Calculated properties

* amorphous O-Hf (33.3 at.% Hf, balance O), Ca interstitial defect: HSE06 (remark: this method failed its lab check; a learned potential made the glass; the carrier often lies away from the defect) standard deviation over sites of the +2/0 transition level above the valence band edge 0.13 eV
* amorphous Ta2O5, Ag on Ta's site: HSE06 (remark: this method failed its lab check; a learned potential made the glass) standard deviation over sites of the -1/-2 transition level above the valence band edge 0.63 eV, standard deviation over sites of the -2/-3 transition level above the valence band edge 0.42 eV, standard deviation over sites of the -3/-4 transition level above the valence band edge 0.30 eV, standard deviation over sites of the -1/-3 transition level above the valence band edge 0.44 eV, standard deviation over sites of the -2/-4 transition level above the valence band edge 0.32 eV, standard deviation over sites of the -1/-4 transition level above the valence band edge 0.34 eV
* amorphous ZrO2, Co on Zr's site: HSE06 (remark: this method failed its lab check; a learned potential made the glass) standard deviation over sites of the -1/-2 transition level above the valence band edge 0.18 eV, standard deviation over sites of the -2/-3 transition level above the valence band edge 0.30 eV
* amorphous O-Ge (33.3 at.% Ge, balance O), C interstitial defect: HSE06 (remark: this method failed its lab check; a learned potential made the glass) standard deviation over sites of the +2/0 transition level above the valence band edge 0.30 eV
* amorphous Si-N-O (40 at.% N and 20 at.% O, balance Si), C atom occupying a N site: HSE06 (remark: this method failed its lab check in oxides; a learned potential made the glass) standard deviation over sites of the +1/0 transition level above the valence band edge 0.54 eV, standard deviation over sites of the 0/-1 transition level above the valence band edge 0.66 eV
* amorphous O-Al (40 at.% Al, balance O), Bi atom occupying an Al site: HSE06 (remark: this method failed its lab check; a learned potential made the glass) standard deviation over sites of the +2/+1 transition level above the valence band edge 0.63 eV, standard deviation over sites of the +2/0 transition level above the valence band edge 0.60 eV
* amorphous O-In (40 at.% In, balance O), N atom occupying an O site: HSE06 (remark: this method failed its lab check; a learned potential made the glass) standard deviation over sites of the +1/0 transition level above the valence band edge 0.52 eV, standard deviation over sites of the 0/-1 transition level above the valence band edge 0.29 eV, standard deviation over sites of the +1/-1 transition level above the valence band edge 0.21 eV
* amorphous O-Y (40 at.% Y, balance O), Ta atom occupying an Y site: HSE06 (remark: this method failed its lab check; a learned potential made the glass) standard deviation over sites of the +1/0 transition level above the valence band edge 0.21 eV, standard deviation over sites of the 0/-1 transition level above the valence band edge 0.20 eV, standard deviation over sites of the +2/0 transition level above the valence band edge 0.18 eV